Computed values

α-cristobalite SiO2(101) with 4.9 single silanols per nm², etch step (*O)3Ge(OH) + HF(g) + H2O(g) → (*O)3GeF + H2O(g) + H2O(g) (HF replacing OH, with H2O as the proton's relay; Ge in place of the reacting Si atom), 1.63 nm² cell by r2SCAN+rVV10 (remark: not checked against measurements) -> co-adsorption energy of the two reactant molecules (negative if bound) -1.37 eV, energy of reaction for infinitely separated reactants and products -0.09 eV, energy of the adsorbed products relative to the separated reactants -1.20 eV, energy required to desorb both gaseous products 1.11 eV